Computed values

transition-state theory on optB88-vdW//r2SCAN+rVV10 gives the reaction [C2H3O2]* + Ru(EtCp)2 → EtCp* + [C2H3O2]Ru(EtCp)* (Ru(EtCp)2 = bis(ethylcyclopentadienyl)ruthenium) at a full inhibitor layer of acetic acid (bound by AcOH + OH* → C2H3O2* + H2O; 5.4 per nm²), less one molecule per cell, on a-Al<sub>2</sub>O<sub>3</sub> with a surface OH coverage of 7.2 per nm² (1.11 nm² cell, gas at 10 Pa) (remark: not checked against measurements; from a constrained structure, not a true saddle; one patch of a glass that a learned potential made; the reference layer relaxed to a lower form; the slab has a lower form; with estimated vibrations) a log10 of the rate constant of the reaction from the adsorbed state in s⁻¹ (250 °C) of -28.6.
transition-state theory on optB88-vdW//r2SCAN+rVV10 gives the reaction [C4H9N]H* + HfCp(NMe2)3 → [C4H9N]Hf(C5H5)(NMe2)2* + HNMe2 (HfCp(NMe2)3 = (cyclopentadienyl)tris(dimethylamido)hafnium) at a full inhibitor layer of butylamine (bound by BuNH2 → C4H10N* + ½ H2; 2.5 per nm²) on pristine Ru(0001) (1.57 nm² cell, gas at 10 Pa) (remark: not checked against measurements; an unconfirmed saddle; with estimated vibrations) a log10 of the rate constant of the reaction from the adsorbed state in s⁻¹ (250 °C) of -3.6.
transition-state theory on optB88-vdW//r2SCAN+rVV10 predicts that the reaction Hf(NEtMe)4 → Hf(NEtMe)3* + NEtMe* (Hf(NEtMe)4 = tetrakis(ethylmethylamido)hafnium) at a full inhibitor layer of butanal (bound by butanal → C4H7O* + ½ H2; 4.0 per nm²), less one molecule per cell, on bare W(110) (1.48 nm² cell, gas at 10 Pa) (remark: not checked against measurements; from a constrained structure, not a true saddle; with estimated vibrations) has a log10 of the rate constant of the reaction from the adsorbed state in s⁻¹ (250 °C) of -26.5.
transition-state theory on HSE06-D3(BJ)//r2SCAN+rVV10 gives the reaction [C2H3O2]* + HfCp2Cl2 → Cl* + [C2H3O2]Hf(C5H5)2Cl* (HfCp2Cl2 = dichlorobis(cyclopentadienyl)hafnium) at a full inhibitor layer of acetic acid (bound by AcOH + OH* → C2H3O2* + H2O; 6.7 per nm²), less one molecule per cell, on a-HfO<sub>2</sub> with a surface OH coverage of 6.7 per nm² (1.19 nm² cell, gas at 10 Pa) (remark: not checked against measurements; an unconfirmed saddle; one patch of a glass that a learned potential made; with estimated vibrations) a log10 of the rate constant of the reaction from the adsorbed state in s⁻¹ (250 °C) of 0.3.
transition-state theory on optB88-vdW//r2SCAN+rVV10 predicts that the reaction HfCl4 → HfCl3* + Cl* at a full inhibitor layer of hexafluoroacetylacetone (enol) (bound by Hhfac → C5HO2F6* + ½ H2; 2.7 per nm²) on pristine Cu(111) (1.48 nm² cell, gas at 10 Pa) (remark: not checked against measurements; from a constrained structure, not a true saddle; the inhibitors move aside, over an unknown barrier; the top may be a constrained point on the way into the layer; with estimated vibrations) has a log10 of the rate constant of the reaction from the adsorbed state in s⁻¹ (250 °C) of 3.8.
transition-state theory on optB88-vdW//r2SCAN+rVV10 gives the reaction [C2H3O2]* + Hf(NMe2)4 → NMe2* + [C2H3O2]Hf(NMe2)3 (Hf(NMe2)4 = tetrakis(dimethylamido)hafnium) at a full inhibitor layer of acetic acid (bound by AcOH + OH* → C2H3O2* + H2O; 0.7 per nm²) on methylated a-SiO<sub>2</sub> slab modeling SiOCH, bearing 2.8 Si-CH<sub>3</sub> groups and 1.4 OH groups per nm² (1.45 nm² cell, gas at 10 Pa) (remark: not checked against measurements; a higher saddle may lie on the way; an unconfirmed saddle; one patch of a glass that a learned potential made; the slab may have a lower form; with estimated vibrations) a log10 of the rate constant of the reaction from the adsorbed state in s⁻¹ (250 °C) of -1.9.
transition-state theory on ωB97M-V//r2SCAN+rVV10 predicts that the reaction [C5H7O2]* + HfCp2Me2 → Me* + [C5H7O2]Hf(C5H5)2Me (HfCp2Me2 = bis(cyclopentadienyl)dimethylhafnium) at a full inhibitor layer of acetylacetone (enol) (bound by Hacac + NH2* → C5H7O2* + NH3; 3.4 per nm²), less one molecule per cell, on a-Si<sub>3</sub>N<sub>4</sub> with 4.3 NH<sub>2</sub>/nm² and 4.3 NH/nm² (1.16 nm² cell, gas at 10 Pa) (remark: not checked against measurements; from a constrained structure, not a true saddle; its edge-sharing tetrahedra may be unusually reactive; one patch of a glass that a learned potential made; the slab has a lower form; with estimated vibrations) has a log10 of the rate constant of the reaction from the adsorbed state in s⁻¹ (250 °C) of -33.4.
transition-state theory on HSE06-D3(BJ)//r2SCAN+rVV10 predicts that the reaction O-H* + Ru(EtCp)2 → O-Ru(EtCp)* + EtCpH (Ru(EtCp)2 = bis(ethylcyclopentadienyl)ruthenium) at a full inhibitor layer of butylphosphonic acid (bound by BuPO3H2 + OH* → PC4H10O3* + H2O; 4.5 per nm²), less one molecule per cell, on hydroxylated m-ZrO<sub>2</sub>(-111) slab carrying 4.5 bridging OH per nm² (1.33 nm² cell, gas at 10 Pa) (remark: not checked against measurements; from a constrained structure, not a true saddle; the reference layer relaxed to a lower form; with estimated vibrations) has a log10 of the rate constant of the reaction from the adsorbed state in s⁻¹ (250 °C) of -41.2.
transition-state theory on rev-vdW-DF2//r2SCAN+rVV10 predicts that the reaction Mo(MeCp)(CO)2(NO) → Mo(CO)2(NO)* + MeCp* (Mo(MeCp)(CO)2(NO) = dicarbonyl(methylcyclopentadienyl)(nitrosyl)molybdenum) on a-TiO<sub>2</sub> with a surface OH coverage of 4.1 per nm² (1.46 nm² cell, gas at 10 Pa) (remark: this method missed its lab check on sticking probabilities; a lower path may exist; one patch of a glass that a learned potential made; the saddle may be that of another motion; with estimated vibrations) has a log10 of the rate constant of the reaction from the adsorbed state in s⁻¹ (250 °C) of -3.6.
transition-state theory on optB88-vdW//r2SCAN+rVV10 gives the reaction [C6H6N]* + MoCp2H2 → H* + [C6H6N]MoH(C5H5)2 (MoCp2H2 = bis(cyclopentadienyl)dihydridomolybdenum) at a full inhibitor layer of aniline (bound by aniline → C6H6N* + ½ H2; 4.5 per nm²) on bare (100) face of TiN (1.78 nm² cell, gas at 10 Pa) (remark: not checked against measurements; from a constrained structure, not a true saddle; its electronic state is in doubt; with estimated vibrations) a log10 of the rate constant of the reaction from the adsorbed state in s⁻¹ (250 °C) of -36.0.